DFT results

bare Ge(100), with buckled dimers (p(2×2)) versus amorphous SiO2 with 4.1 OH per nm², initial uptake of Si3H8 with no inhibitor, precursor at 10 Pa by transition-state theory on r2SCAN+rVV10 (no better than guessing on published processes) (remark: this method missed its lab check on sticking probabilities; first steps on ideal surfaces, not a film's selectivity; one patch of a glass that a learned potential made; the limits are for a further step that takes 1 s or no time; the slab has a lower form; this approach missed its lab check on selectivity) → lower limit on log10 of the uptake rate on the bare Ge surface normalized to that on SiO2 at 500 °C 6.9, lower limit on log10 of the uptake rate on the bare Ge surface normalized to that on SiO2 at 600 °C 4.8, upper bound on log10 of the ratio of the uptake rate on bare Ge to that on SiO2 at 500 °C 8.1, upper bound on log10 of the ratio of the uptake rate on bare Ge to that on SiO2 at 600 °C 7.2